First-principles data

formula & symmetry & system & method & result \\
\hline
Sn2Si3GeN8 & Pm & Hf dopant on a Sn site (HfSn) (site 1 of 2), 1 in 4 & LDA & theoretical widest gap near the Fermi level 2.080 eV; theoretical gap between filled and empty levels 2.080 eV \\
K2ClBr & R-3m & Se dopant on a Cl site (SeCl), 14.3% Se & r²SCANh & theoretical widest gap near the Fermi level 3.424 eV; theoretical gap between filled and empty levels 1.600 eV; net spin moment of the cell 1 μB; largest spin moment on one atom 0.517 μB \\